- HF<sub>2</sub>⁻-induced Si–O bond scission in Si(CH<sub>3</sub>)F<sub>2</sub>–OSiH<sub>3</sub> (low-k OSG cluster model) in aqueous solution, 3 additional explicit water molecules, 1 M etchant, associative mechanism: PBE0-D3(BJ)/SMD//B3LYP-D4 (remark: this method missed its lab check; the vibrations don't confirm a saddle) Gibbs energy barrier at 25 °C (largest rise from the reactants or any minimum reached first) 57.4 kJ/mol, log10 of the Eyring rate per bond in s⁻¹ (25 °C, 1 mol/L of etchant) 2.7
- bare Pt(111), reaction SiH2Cl* → SiH2* + Cl* (further dissociation; following SiH2Cl2 → SiH2Cl* + Cl*; the grafted Si is bonded to one Pt of the surface), 1.07 nm² cell: r2SCAN+rVV10 (remark: its electronic state is in doubt) Bader charge of the reacting Pt atom at the transition state -0.27 e, Bader charge of the reacting Si atom at the transition state 2.50 e, Bader charge of the reacting Cl atom at the transition state -0.41 e
- α-cristobalite SiO2(101) with 4.9 single silanols per nm², reaction O-Zr(NMe2)3* + H2 → O-ZrH(NMe2)2* + HNMe2 (co-reactant's ligand exchange; following O-H* + Zr(NMe2)4 → O-Zr(NMe2)3* + HNMe2; the grafted Zr is bonded to one O and one OH of the surface), 1.63 nm² cell: r2SCAN+rVV10 (remark: the starting surface has a lower form) highest occupied level of the slab (after the step, with any gaseous product gone, relative to vacuum) -5.19 eV, lowest unoccupied level of the slab (after the step, with any gaseous product gone, relative to vacuum) -1.20 eV, change in the cell's outward dipole (after the step, with any gaseous product gone, from the surface before the step) -0.06 e Å
- m-zirconium dioxide, N<sub>O</sub>-Ge<sub>Zr</sub> associate, ground-state configuration in each charge state: HSE (remark: it may have changed its form; not checked against measurements) change in formation energy at -2% biaxial strain in the (001) plane (charge -1, Fermi level at the valence band top) -183 meV
- GaN(10-10) surface passivated with one fluorine atom on every top-layer gallium and one hydrogen atom on every top-layer nitrogen, etch step *GaF + *NH + HCl(g) → *GaF-Cl + *NH-H (HCl splitting its H-Cl bond over GaF and NH), 0.99 nm² slab model: transition-state theory on r2SCAN+rVV10 (remark: not checked against measurements) log10 of the rate of crossing the barrier in s⁻¹ (from the gas at 1 Torr, per free site, 25 °C) -20.8, log10 of the rate of crossing the barrier in s⁻¹ (from the gas at 1 Torr, per free site, 250 °C) -11.0, log10 of the rate of crossing the barrier in s⁻¹ (from the gas at 1 Torr, per free site, 600 °C) -5.6, log10 of the rate constant of crossing the barrier in s⁻¹ (from the adsorbed state, 25 °C) -19.3, log10 of the rate constant of crossing the barrier in s⁻¹ (from the adsorbed state, 250 °C) -6.2, log10 of the rate constant of crossing the barrier in s⁻¹ (from the adsorbed state, 600 °C) 0.7
- otherwise H-covered C(001)-2×1 (diamond), reaction PH2* → PH* + H* (decomposition of an adsorbed fragment; the group's H moves to a surface C atom that is bonded to its site) at the two atoms of one dimer (C-PH2 and bare C), lateral cell area of 1.01 nm²: r2SCAN+rVV10 H-C distance at the transition state (a bond that the reaction forms) 1.62 Å, P-H distance at the transition state (a bond that the reaction breaks) 1.59 Å, lower bound on the transition state's imaginary frequency 1444 cm-1
- aqueous cleavage of the Si-Si bond of SiH(OSiH3)2-SiH3 (a cluster model of silicon's native oxide) by water (helped by NH3), 3 additional explicit water molecules, 1 M etchant, associative mechanism: r2SCAN-D4/SMD//B3LYP-D4 (remark: this method missed its lab check; in ωB97M-V/SMD it lies below a neighboring minimum, so is no barrier from that side) Gibbs energy of the third transition state relative to the separated reactants (H transfer, 25 °C) 6.2 kJ/mol
- Al<sub>2</sub>SiO<sub>5</sub>/GaN(0001), N atom (bonded to 3 Ga at 1.85 to 1.86 Å; 0.0 Å from the defect's centre; 1.1 Å into the GaN from the interface at the N face (000-1) of GaN) at an N dangling bond (backed by three Ga) (charge -1; 1.1 Å into the GaN from the interface at the N face (000-1) of GaN) in a stack: r2SCAN ΔSCF on HSE06 geometries (remark: atoms' shifts narrowly missed their lab check; one small model of the interface) core-level N 1s binding-energy shift (relative to the same atom without the defect) -2.60 eV